DFT results

With r²SCAN, we obtain for ScFe4Ga4Al4 (I4/mmm) a shortest Fe–Al bond length of 2.50 angstrom, a shortest Fe–Ga bond length of 2.58 angstrom and a shortest Sc–Ga bond length of 2.84 angstrom.

Calculations on La$_{10}$Ga$_3$Sb$_3$ (P$\bar{6}$2m, No. 189) with r²SCAN yield a shortest La–Ga bond length of 3.18 angstrom and a shortest La–Sb bond length of 3.21 angstrom.

Calculations on MnC5O5I (Cmcm) with r2SCAN+U+rVV10 yield a shortest C–O bond length of 1.14 angstrom, a shortest Mn–C bond length of 1.82 angstrom and a shortest Mn–I bond length of 2.73 angstrom.

Calculations on Cd(BF$_4$)$_2$ (C2/c, No. 15) with r²SCAN yield a shortest B–F bond length of 1.40 angstrom and a shortest Cd–F bond length of 2.29 angstrom.

With r²SCAN, we obtain for Ca$_3$In$_3$Al (C2/m, No. 12) a shortest In–Al bond length of 2.76 angstrom, a shortest In–In bond length of 2.93 angstrom and a shortest Ca–In bond length of 3.27 angstrom.

With r2SCAN+rVV10, we obtain for Cs3Be2Cl8 (R-3m) a shortest Be–Cl bond length of 2.01 angstrom and a shortest Cs–Cl bond length of 3.50 angstrom.

With r2SCAN+rVV10, we obtain for NbAtCl$_3$ (Immm, No. 71) a shortest Nb–Cl bond length of 2.32 angstrom and a shortest Nb–At bond length of 2.84 angstrom.

Calculations on Sr$_2$Ni$_5$Ge$_4$ (C2/m, No. 12) with r²SCAN yield a shortest Ni–Ge bond length of 2.28 angstrom, a shortest Ni–Ni bond length of 2.42 angstrom and a shortest Sr–Ge bond length of 3.19 angstrom.

With r²SCAN, we obtain for CaYMg2 (P4/mmm) a shortest Y–Mg bond length of 3.30 angstrom and a shortest Ca–Mg bond length of 3.44 angstrom.

Calculations on C$_5$H$_4$NI (Fdd2, No. 43) with r2SCAN+rVV10 yield a shortest C–H bond length of 1.08 angstrom, a shortest C–N bond length of 1.34 angstrom, a shortest C–C bond length of 1.39 angstrom and a shortest C–I bond length of 2.11 angstrom.

Calculations on Y$_2$Se$_2$S (C2/m, No. 12) with r2SCAN+rVV10 yield a shortest Y–S bond length of 2.61 angstrom and a shortest Y–Se bond length of 2.79 angstrom.

With r²SCAN, we obtain for Hf$_2$PdSi$_2$ (C2/m, No. 12) a shortest Si–Si bond length of 2.33 angstrom, a shortest Pd–Si bond length of 2.39 angstrom and a shortest Hf–Si bond length of 2.70 angstrom.

With r²SCAN, we obtain for YPt$_2$GaAl (I$\bar{4}$m2, No. 119) a shortest Pt–Al bond length of 2.53 angstrom, a shortest Pt–Ga bond length of 2.53 angstrom and a shortest Y–Pt bond length of 3.13 angstrom.

Calculations on La$_3$Ag$_4$Sn$_2$ (C2/m, No. 12) with r²SCAN yield a shortest Ag–Ag bond length of 2.75 angstrom, a shortest Ag–Sn bond length of 2.80 angstrom and a shortest La–Ag bond length of 3.32 angstrom.

With r²SCAN, we obtain for Sr$_3$PdSn$_3$Ge$_2$ (P$\bar{6}$2m, No. 189) a shortest Pd–Sn bond length of 2.94 angstrom, a shortest Sn–Ge bond length of 3.00 angstrom and a shortest Sr–Pd bond length of 3.16 angstrom.

With r²SCAN, we obtain for ZrNi$_2$Ga$_3$ (P6/mmm, No. 191) a shortest Ni–Ga bond length of 2.44 angstrom and a shortest Zr–Ni bond length of 2.91 angstrom.